Within optB88-vdW on rev-vdW-DF2 geometries, an ordered monolayer of the carboxylic acid C5H10O2 (R-COOH → RCOO* + ½ H2, R = butyl) on bare Ta(110) (4.35 molecules per nm², 1 per cell) (remark: not checked against measurements; noisy by about 0.05 eV) is found to have a work function of the uncoated surface of 4.99 eV.

An ordered monolayer of the phosphonic acid C4H11O3P (R-PO(OH)2 → RPO3H* + ½ H2, R = butyl) on bare Cu(100) (5.26 molecules per nm², 2 per cell) was studied in optB88-vdW on rev-vdW-DF2 geometries (remark: not checked against measurements; noisy by about 0.05 eV), where its work function of the uncoated surface equals 4.84 eV.

An ordered monolayer of the thiol C10H5F17S (R-SH → RS* + ½ H2, R = 1H,1H,2H,2H-perfluorodecyl) on clean Ru(0001) (molecules packed at 2.27 per nm², 1 to a cell) was studied in optB88-vdW on rev-vdW-DF2 geometries (remark: not checked against measurements; noisy by about 0.05 eV), where its work function of the uncoated surface equals 5.32 eV.

Within optB88-vdW on rev-vdW-DF2 geometries, an ordered monolayer of the carboxylic acid C7H6O2 (R-COOH → RCOO* + ½ H2, R = phenyl) on bare Co(0001) (4.76 molecules per nm², 2 per cell) (remark: not checked against measurements; noisy by about 0.05 eV) is found to have a work function of the uncoated surface of 5.23 eV.

An ordered monolayer of the phosphonic acid C12H27O3P (R-PO(OH)2 → RPO3H* + ½ H2, R = dodecyl) on clean Ir(111) (molecules packed at 4.49 per nm², 2 to a cell) was studied in r2SCAN+rVV10 on rev-vdW-DF2 geometries (remark: not checked against measurements), where its work function of the uncoated surface equals 5.64 eV.

Within optB88-vdW on rev-vdW-DF2 geometries, an ordered monolayer of the amine C6H7N (R-NH2 → RNH2*, R = phenyl) on pristine (100) face of TiN (molecules packed at 3.74 per nm², 1 to a cell) (remark: not checked against measurements; noisy by about 0.05 eV) is found to have a work function of the uncoated surface of 3.20 eV.

An ordered monolayer of the thiol C18H38S (R-SH → RS* + ½ H2, R = octadecyl) on bare Au(111) (3.92 molecules per nm², 2 per cell) was studied in optB88-vdW on rev-vdW-DF2 geometries (remark: not checked against measurements; noisy by about 0.05 eV; without the herringbone reconstruction), where its work function of the uncoated surface equals 5.51 eV.

An ordered monolayer of the carboxylic acid C9H18O2 (R-COOH → RCOO* + ½ H2, R = octyl) on clean Mo(110) (molecules packed at 4.77 per nm², 1 to a cell) was studied in rev-vdW-DF2 (remark: not checked against measurements), where its work function of the uncoated surface equals 4.83 eV.

Within optB88-vdW on rev-vdW-DF2 geometries, an ordered monolayer of the thiol C4H10S (R-SH → RS* + ½ H2, R = butyl) on bare Pt(111) (3.75 molecules per nm², 1 per cell) (remark: not checked against measurements; noisy by about 0.05 eV) is found to have a work function of the uncoated surface of 5.98 eV.

An ordered monolayer of the thiol C11H24S (R-SH → RS* + ½ H2, R = undecyl) on clean Ag(111) (molecules packed at 5.56 per nm², 2 to a cell) was studied in r2SCAN+rVV10 on rev-vdW-DF2 geometries (remark: not checked against measurements), where its work function of the uncoated surface equals 4.53 eV.

Within optB88-vdW on rev-vdW-DF2 geometries, an ordered monolayer of the phosphonic acid C6H6F9O3P (R-PO(OH)2 → RPO3H* + ½ H2, R = 1H,1H,2H,2H-perfluorohexyl) on clean W(110) (molecules packed at 3.54 per nm², 1 to a cell) (remark: not checked against measurements; noisy by about 0.05 eV) is found to have a work function of the uncoated surface of 5.06 eV.

Within optB88-vdW on rev-vdW-DF2 geometries, an ordered monolayer of the thiol C12H26S (R-SH → RS* + ½ H2, R = dodecyl) on clean Rh(111) (molecules packed at 5.36 per nm², 1 to a cell) (remark: not checked against measurements; noisy by about 0.05 eV) is found to have a work function of the uncoated surface of 5.47 eV.